According to r2SCAN+rVV10, K35F39 [P2/m] (no spin) has a ΔH_f of -2.80 eV/atom.

According to r2SCAN, Cs2NaCeF6 elpasolite has a ΔH_f of -3.53 eV/atom.

At the r2SCAN level, LaMgCoIn4 [P4/mmm, no. 123] shows a ΔH_f of -0.27 eV/atom.

At the r2SCAN+rVV10 level, GaGeTe [P-3m1] shows a ΔH_f of -0.28 eV/atom.

According to r2SCAN, MnMo2N3 [P4/mmm, no. 123] has a ΔH_f of -0.25 eV/atom.

According to r2SCAN+rVV10, EuCdBr4 [P2/m, no. 10] has a ΔH_f of -1.63 eV/atom.

According to r2SCAN, LaAcAg2As4 [Cm, no. 8] has a ΔH_f of -0.93 eV/atom.

At the r2SCAN+rVV10 level, niobium(IV) telluride (NbTe2) [R-3m, no. 166] shows a ΔH_f of -0.54 eV/atom.

According to r2SCAN+D4, IrO(OH) [Pmn21, no. 31] has a ΔH_f of -0.83 eV/atom.

At the r2SCAN level, HfRuAl [Pnma] shows a ΔH_f of -0.66 eV/atom.

At the r2SCAN level, KLaTi2O6 [R3] shows a ΔH_f of -3.31 eV/atom.

At the r2SCAN level, GdCr2GaGe [I4mm, no. 107] shows a ΔH_f of -0.42 eV/atom.

According to PBE, Li11O2Br7 [I4/mmm] has a ΔH_f of -1.63 eV/atom.

At the r2SCAN+rVV10 level, Cr3SCl7 [P3m1, no. 156] shows a ΔH_f of -1.50 eV/atom.

According to r2SCAN, Ce2Ni2Zn [Immm, no. 71] has a ΔH_f of -0.32 eV/atom.

At the r2SCAN level, Li2Ni3CuB3 [C222, no. 21] shows a ΔH_f of -0.28 eV/atom.

According to PBE, K2NaGaF6 [Fm-3m, no. 225] has a ΔH_f of -2.81 eV/atom.

At the HSEsol level, Cs2P2S6 [Immm] shows a ΔH_f of -0.80 eV/atom.

According to r2SCAN, Cs2Rb7I9 [Amm2, no. 38] has a ΔH_f of -1.69 eV/atom.

According to r2SCAN+rVV10, K2Cu2Te5 [Cmcm, no. 63] has a ΔH_f of -0.51 eV/atom.

According to r2SCAN, NaTl3F6 [Fm-3m, no. 225] has a ΔH_f of -2.21 eV/atom.

Experiment gives AgInSe2 (I-42d) a formation enthalpy of -241.8 kJ/mol. At the HSEsol level, chalcopyrite silver indium diselenide [I-42d, no. 122] shows a ΔH_f of -0.53 eV/atom.

At the r2SCAN level, ScC8N [Pmma] shows a ΔH_f of -0.20 eV/atom.

At the r2SCAN+rVV10 level, Ba3Pb4Te5Se2 [I4/mmm, no. 139] shows a ΔH_f of -1.23 eV/atom.

At the r2SCAN+rVV10 level, Li3CrF6 [P21/c, no. 14] shows a ΔH_f of -3.18 eV/atom.

According to PBE, LiTlCr2S4 [Imma, no. 74] has a ΔH_f of -0.67 eV/atom.

At the r2SCAN+U level, SrLaCoFeO6 [R-3, no. 148] shows a ΔH_f of -2.40 eV/atom.

In the lab, TiF3 (R-3c) shows a formation enthalpy of -343.1 kcal/mol (298 K). According to PBE, ReO3-type titanium(III) fluoride has a ΔH_f of -3.34 eV/atom.

According to r2SCAN, BaCuP7 [P21, no. 4] has a ΔH_f of -0.36 eV/atom.

According to r2SCAN+rVV10, Lu3YO6 [C2/m, no. 12] has a ΔH_f of -3.88 eV/atom.

At the r2SCAN level, LaYCu6S8 [Cm] shows a ΔH_f of -0.67 eV/atom.

According to PBE, LuNi2Al3 [P6/mmm, no. 191] has a ΔH_f of -0.64 eV/atom.